When InSeI [P3m1] (on the lattice of InSeBr) is calculated with HSEsol, the me* is 0.34 m_0.

When tetragonal SrSnO3 [I4/mcm] (-3.6% uniaxial strain along [110]) is calculated with r2SCAN, the me* is 0.31 m_0.

When Mg₂Cd₅Te₇ [R3m] is calculated with LDA, the me* is 0.07 m_0.

We ran HSE06 on LaNaK₂F₆ [I4/m] ((001) biaxial strain, ε = +1.5%) and found that its me* is 0.57 m_0.

We ran vdW-DF2 on C₁₆H₂₂Br₆F₂Sb₂Sn [P1̄] (remark: doubtful) and found that its me* is 2.36 m_0.

When Zn2Al2SiGeO8F2 [C2] is calculated with rev-vdW-DF2+U, the me* is 0.38 m_0.

We ran PBEsol on GaCsSe₃ [Cc] (under +3% shear between [100] and [010]) and found that its me* is 0.75 m_0.

When C₁₀H₅ClF₂P₂OS [P1̄] is calculated with LDA, the me* is 4.65 m_0.

We ran HSE06+D3 on CS₂ [P4₂/mnm] (at 2 gigapascals) and found that its me* is 0.88 m_0.

We ran r²SCAN+D3(BJ) on NbVO₅ [P4/nmm] (+1.5% [100] uniaxial strain, lateral dimensions fixed) (remark: doubtful) and found that its me* is 1.53 m_0.

We ran HSE06+D3(BJ) on OsO₂F₄ [P6₁] ((0001) biaxial strain, ε = +1%) and found that its me* is 4.62 m_0.

We ran PBEsol on YCa₃NP₂ [Immm] (ε_[001] = -0.75%, uniaxial) and found that its me* is 0.24 m_0.